Simulation summary

EuGa2H8 in I4/m was studied in r2SCAN+U, with Eu²⁺ and U = 5 eV, where its band gap with the 4f electrons by r2SCAN+U equals 3.06 eV.
Within r2SCAN+U, with Eu³⁺ and U = 5 eV, EuBO3 in Pnma (U: 5, valence: 3) is found to have a band gap with the 4f electrons by r2SCAN+U of 1.48 eV.